Computed values

According to r²SCAN+rVV10, MgK<sub>3</sub>Cl<sub>5</sub> [I4/mcm, tetragonal] has an occupation n_3p per K atom of 6.0, a mean energy of the filled potassium 3p states measured from the valence band edge of -11.76 eV, an occupation n_3p per Cl atom of 5.8 and a mean energy of the filled chlorine 3p states measured from the valence band edge of -1.63 eV.
At the r²SCAN level, Pt<sub>6</sub>PdFe<sub>2</sub> [C2/m, monoclinic] shows an occupation n_3d per Fe atom of 6.4, a barycentre of the filled part of the Fe 3d band referenced to the Fermi energy of -3.86 eV, an occupation n_4d per Pd atom of 9.3, a barycentre of the filled part of the Pd 4d band referenced to the Fermi energy of -3.08 eV, an occupation n_5d per Pt atom of 9.0 and a barycentre of the filled part of the Pt 5d band referenced to the Fermi energy of -3.49 eV.